First-principles data

At the DFT-HSE06 level, the complex formed by a carbon interstitial and an oxygen interstitial (C_i–O_i) in 4H-SiC (total spin moment of 1 μB in the +1 charge state and 0 μB in the 0 charge state) (remark: such values missed their lab check) shows a PL FWHM (0 K, electron capture, initial charge +1) of 0.27 eV and an emission bandwidth at 0 K for hole capture by a center of charge 0 of 0.48 eV.

According to HISS, C on N's site in Si2N2O in Cmc21 (net spin 1 μB at charge 0 and 0 μB at charge -1) (remark: such values missed their lab check) has a PL FWHM (0 K, electron capture, initial charge 0) of 0.69 eV and an emission bandwidth at 0 K for hole capture by a center of charge -1 of 0.69 eV.

According to DD-r2SCAN, a palladium dopant on a germanium site (Pd_Ge) in rutile GeO2 in P42/mnm (total spin moment of 0 μB in the 0 charge state and 1 μB in the -1 charge state) (remark: such values missed their lab check) has an emission bandwidth at 0 K for hole capture by a center of charge -1 of 0.65 eV.

At the DFT-r2SCAN level, an antimony dopant on a nitrogen site (Sb_N) in AlN (total spin moment of 0 μB in the +4 charge state and 1 μB in the +3 charge state, with a metastable structure in the +3 charge state) (remark: one charge is never the lowest (negative U); the spin is unsure; a lower electronic state was found; an unsure charge correction; one charge would lose its carrier to a band; such values missed their lab check) shows a PL FWHM (0 K, electron capture, initial charge +4) of 0.52 eV.

At the DD-r2SCAN level, a palladium dopant on a titanium site (Pd_Ti) in rutile TiO2 (total spin moment of 0 μB in the 0 charge state and 1 μB in the -1 charge state) (remark: depends on the cell's size; the host also self-traps holes; such values missed their lab check) shows an emission bandwidth at 0 K for hole capture by a center of charge -1 of 0.57 eV.

According to DFT-r2SCAN, Ta on In's site in zinc-blende InP in F-43m (net spin 0 μB at charge +2 and 1 μB at charge +1) (remark: such values missed their lab check) has a PL FWHM (0 K, electron capture, initial charge +2) of 0.13 eV and an emission bandwidth at 0 K for hole capture by a center of charge +1 of 0.13 eV.

At the HISS level, the complex formed by a phosphorus dopant on a silicon site and the silicon vacancy (P_Si–V_Si) in zinc-blende Si0.5Ge0.5 (ordered alloy, total magnetic moment 1 μB for q = -2 and 0 μB for q = -3) (remark: the same atoms are lower as another defect; such values missed their lab check) shows an emission bandwidth at 0 K for hole capture by a center of charge -3 of 0.10 eV.

At the DFT-HSE06 level, a technetium dopant on a silicon site (Tc_Si) in alpha-quartz SiO2 (total spin moment of 4 μB in the -1 charge state and 3 μB in the -2 charge state) (remark: such values missed their lab check) shows an emission bandwidth at 0 K for hole capture by a center of charge -2 of 0.57 eV.

According to HISS, the complex formed by a carbon dopant on a silicon site and a hafnium dopant on a silicon site (C_Si–Hf_Si) in beta-Si3N4 in P63/m (total spin moment of 0 μB in the -2 charge state and 1 μB in the -3 charge state) (remark: it has rearranged away from the named sites; such values missed their lab check) has an emission bandwidth at 0 K for hole capture by a center of charge -3 of 0.67 eV.

According to DFT-r2SCAN, a molybdenum interstitial (Mo_i) in GaAs (total spin moment of 2 μB in the +2 charge state and 1 μB in the +1 charge state) (remark: such values missed their lab check) has a PL FWHM (0 K, electron capture, initial charge +2) of 0.11 eV.

According to DFT-r2SCAN, a copper dopant on an aluminum site (Cu_Al) in α-Al2O3 (total spin moment of 2 μB in the 0 charge state and 1 μB in the -1 charge state) (remark: such values missed their lab check) has a PL FWHM (0 K, electron capture, initial charge 0) of 0.69 eV and an emission bandwidth at 0 K for hole capture by a center of charge -1 of 0.63 eV.

At the HISS level, the complex formed by an yttrium dopant on a zirconium site and the oxygen vacancy (Y_Zr–V_O) in ordered Hf0.5Zr0.5O2 in Pc (O site, 1 Hf + 2 Zr neighbours at a mean 2.11 Å, net moment 0 μB at charge +1 and 1 μB at charge 0) (remark: the host also self-traps holes; such values missed their lab check) shows an emission bandwidth at 0 K for hole capture by a center of charge 0 of 0.53 eV.

According to DFT-r2SCAN, the complex formed by a sulfur dopant on a nitrogen site and the nitrogen vacancy (S_N–V_N) in GaN (total spin moment of 1 μB in the +1 charge state and 0 μB in the 0 charge state) (remark: such values missed their lab check) has an emission bandwidth at 0 K for hole capture by a center of charge 0 of 0.38 eV.

According to HISS, the complex formed by a substitutional tin atom and a carbon interstitial (Sn_Si–C_i) in Si (total spin moment of 0 μB in the 0 charge state and 1 μB in the -1 charge state) (remark: such values missed their lab check) has an emission bandwidth at 0 K for hole capture by a center of charge -1 of 0.13 eV.

According to DFT-r2SCAN, Mn on Al's site in rhombohedral LaAlO3 in R-3c (net spin 3 μB at charge +1 and 4 μB at charge 0) (remark: a lower electronic state was found; such values missed their lab check) has an emission bandwidth at 0 K for hole capture by a center of charge 0 of 0.54 eV.

At the HISS level, a mercury dopant on a tin site (Hg_Sn) in rutile SnO2 (total spin moment of 2 μB in the 0 charge state and 1 μB in the -1 charge state) (remark: such values missed their lab check) shows a PL FWHM (0 K, electron capture, initial charge 0) of 0.48 eV and an emission bandwidth at 0 K for hole capture by a center of charge -1 of 0.49 eV.

According to HISS, an osmium dopant on a titanium site (Os_Ti) in antiferrodistortive SrTiO3 (total spin moment of 0 μB in the +4 charge state and 1 μB in the +3 charge state) (remark: an unsure charge correction; depends on the cell's size; may include a distortion of the host itself; such values missed their lab check) has a PL FWHM (0 K, electron capture, initial charge +4) of 0.55 eV.

At the HISS level, an osmium dopant on a gallium site (Os_Ga) in GaP (total spin moment of 1 μB in the 0 charge state and 2 μB in the -1 charge state) (remark: the spin is unsure; such values missed their lab check) shows a PL FWHM (0 K, electron capture, initial charge 0) of 0.15 eV and an emission bandwidth at 0 K for hole capture by a center of charge -1 of 0.15 eV.

According to DFT-r2SCAN, Mo on Ga's site in β-Ga2O3 in C2/m (on the Ga site with 6 O neighbours at a mean 2.00 Å, net spin 2 μB at charge +1 and 3 μB at charge 0) (remark: the host also self-traps holes; such values missed their lab check) has an emission bandwidth at 0 K for hole capture by a center of charge 0 of 0.53 eV.

According to HISS, Al on Zn's site next to a vacancy of In in InGaZnO4 in P2/m (with its cations ordered, on the In site with 6 O neighbours at a mean 2.19 Å, net spin 1 μB at charge +1 and 2 μB at charge 0, in a metastable form at charge +1) (remark: the same atoms are lower as another defect; may be a broken-symmetry spin state; one charge is never the lowest (negative U); the spin is unsure; such values missed their lab check) has a PL FWHM (0 K, electron capture, initial charge +1) of 0.53 eV.

At the DFT-HSE06 level, the complex formed by a substitutional arsenic atom and a substitutional phosphorus atom (As_Ge–P_Ge) in Ge (total spin moment of 1 μB in the +1 charge state and 0 μB in the 0 charge state, with a metastable structure in the 0 charge state) (remark: the pair isn't bound at some charges; such values missed their lab check) shows a PL FWHM (0 K, electron capture, initial charge +1) of 0.09 eV and an emission bandwidth at 0 K for hole capture by a center of charge 0 of 0.12 eV.

At the HISS level, the complex formed by a nitrogen dopant on an oxygen site and the zinc vacancy (N_O–V_Zn) in ZnO (total spin moment of 2 μB in the -1 charge state and 1 μB in the -2 charge state) (remark: one charge is never the lowest (negative U); such values missed their lab check) shows an emission bandwidth at 0 K for hole capture by a center of charge -2 of 0.40 eV.

At the HISS level, a mercury dopant on an indium site (Hg_In) in bixbyite In2O3 (6-fold O-coordinated In site, mean distance 2.19 Å, total magnetic moment 0 μB for q = +1 and 1 μB for q = 0) (remark: a lower electronic state was found; such values missed their lab check) shows a PL FWHM (0 K, electron capture, initial charge +1) of 0.59 eV.

At the DD-r2SCAN level, a zinc dopant on a zirconium site (Zn_Zr) in monoclinic ZrO2 (total spin moment of 1 μB in the -1 charge state and 0 μB in the -2 charge state) (remark: one charge is never the lowest (negative U); such values missed their lab check) shows a PL FWHM (0 K, electron capture, initial charge -1) of 0.60 eV.